| formula | system | theory | remark | result |
|---|---|---|---|---|
| CH3 adsorbed on Si-terminated IrSi(011) (axes b < a < c) precovered with 3.2 (Cp) per nm² | 1.57 nm² cell | rev-vdW-DF2 | - | q_Bader(ads) -0.64 e; ΔΦ_ads 0.03 eV; highest-frequency harmonic mode of the adsorbate 3025 1/cm |
| AlEt3 adsorbed on bare Mo(110) | coverage 0.89 per nm², intact | r²SCAN+rVV10 | at best metastable, as a reacted form is lower in r2SCAN+rVV10; some Bader basins are ill defined | total Bader charge summed over the adsorbate atoms, net of nuclear charge -0.15 e |
| MeCHO adsorbed on amorphous Al2O3 with 7.2 OH per nm² | coverage 0.90 per nm², intact | r²SCAN+rVV10 | one small patch, and a learned potential made the glass; the surface is metastable, as it has a lower form; at best metastable, as a reacted form is lower in r2SCAN+rVV10 | total Bader charge summed over the adsorbate atoms, net of nuclear charge 0.00 e; vacuum level shift upon adsorption -0.80 eV |
| AlH2(N(CH3)3) adsorbed on Al-terminated Al3Ta(110) | - | rev-vdW-DF2 | - | q_Bader(ads) -0.30 e; ΔΦ_ads at an area of 1.4 nm² per adsorbate -1.21 eV; highest-frequency harmonic mode of the adsorbate 3048 1/cm |